| Compound | Symmetry | Method | Bulk modulus [GPa] | experiment |
|---|---|---|---|---|
| CaF2 | P4/nmm | r²SCAN | 80 | CaF2 (fluorite, Fm-3m): bulk modulus = 81 GPa (isothermal, diamond anvil cell XRD) |
| AgHg2GaS4 | I-4 | r²SCAN | 63 | - |